crystal  symmetry  system  functional  remark  result
antiperovskite Y3AlC  -  structure optimized with r2SCAN  HSE06  its Fermi surface is small, so slight doping could change this greatly  Sharvin conductance per unit area through the (001) plane 0.0377 ×10¹⁵ S/m²; Sharvin conductance per unit area through the (110) plane 0.0343 ×10¹⁵ S/m²; Sharvin conductance per unit area through the (111) plane 0.0348 ×10¹⁵ S/m²
Li2AgGe  R-3m  structure optimized with r2SCAN  LAK  -  Sharvin conductance per unit area through the (0001) plane 0.172 ×10¹⁵ S/m²; Sharvin conductance per unit area through the (10-10) plane 0.395 ×10¹⁵ S/m²; Sharvin conductance per unit area through the (11-20) plane 0.386 ×10¹⁵ S/m²; Sharvin conductance per unit area through the (10-11) plane 0.394 ×10¹⁵ S/m²
BaIn2  Imma  r2SCAN-relaxed structure, a < b < c  r²SCAN  -  Sharvin conductance per unit area through the (111) plane 0.134 ×10¹⁵ S/m²
Al3Ni  Pnma  crystal structure from r2SCAN, cell edges c, a, b in order of increasing length  PBEsol  -  Sharvin conductance per unit area through the (001) plane 0.494 ×10¹⁵ S/m²; Sharvin conductance per unit area through the (100) plane 0.439 ×10¹⁵ S/m²; Sharvin conductance per unit area through the (010) plane 0.562 ×10¹⁵ S/m²; Sharvin conductance per unit area through the (110) plane 0.507 ×10¹⁵ S/m²; Sharvin conductance per unit area through the (101) plane 0.475 ×10¹⁵ S/m²; Sharvin conductance per unit area through the (011) plane 0.509 ×10¹⁵ S/m²
CaAg  Cmcm  at the r2SCAN equilibrium geometry, lattice constants ordered a < c < b  HSE06  -  Sharvin conductance per unit area through the (001) plane 0.630 ×10¹⁵ S/m²; Sharvin conductance per unit area through the (100) plane 0.425 ×10¹⁵ S/m²; Sharvin conductance per unit area through the (010) plane 0.499 ×10¹⁵ S/m²; Sharvin conductance per unit area through the (110) plane 0.450 ×10¹⁵ S/m²; Sharvin conductance per unit area through the (101) plane 0.576 ×10¹⁵ S/m²; Sharvin conductance per unit area through the (011) plane 0.627 ×10¹⁵ S/m²
ordered Mg0.5Cd0.5  Pmma  geometry optimized at the r²SCAN level, axis convention b < a < c  LAK  -  Sharvin conductance per unit area through the (001) plane 0.512 ×10¹⁵ S/m²; Sharvin conductance per unit area through the (100) plane 0.531 ×10¹⁵ S/m²; Sharvin conductance per unit area through the (010) plane 0.602 ×10¹⁵ S/m²; Sharvin conductance per unit area through the (110) plane 0.600 ×10¹⁵ S/m²; Sharvin conductance per unit area through the (101) plane 0.526 ×10¹⁵ S/m²; Sharvin conductance per unit area through the (011) plane 0.571 ×10¹⁵ S/m²
Cu3AsS4  P-43m  r2SCAN structure  r²SCAN  -  Sharvin conductance per unit area through the (001) plane 0.180 ×10¹⁵ S/m²; Sharvin conductance per unit area through the (110) plane 0.184 ×10¹⁵ S/m²; Sharvin conductance per unit area through the (111) plane 0.180 ×10¹⁵ S/m²
Ti2CS MAX phase  -  structure optimized with r2SCAN  HSE06  -  Sharvin conductance per unit area through the (0001) plane 0.199 ×10¹⁵ S/m²; Sharvin conductance per unit area through the (10-10) plane 0.265 ×10¹⁵ S/m²; Sharvin conductance per unit area through the (11-20) plane 0.268 ×10¹⁵ S/m²; Sharvin conductance per unit area through the (10-11) plane 0.265 ×10¹⁵ S/m²